Simulation summary

free-standing (100) slab of polar orthorhombic (Pca21) Hf<sub>0.5</sub>Zr<sub>0.5</sub>O<sub>2</sub> with 6 cation layers, polar axis c, Hf and Zr in alternate planes, 1×2 cell, bare, doped with 1 N for O and 1 F for O per 51 Å² cell, dopants in the second cation layer at the face with the lower vacuum level before doping by PBEsol on r2SCAN+rVV10 geometries (remark: the same calculation in r2SCAN+rVV10 missed its lab check; the doped film is only metastable; the doped film is only metastable with the dopants in the middle) -> segregation energy (mid-slab reference, negative values favourable) -0.095 eV per N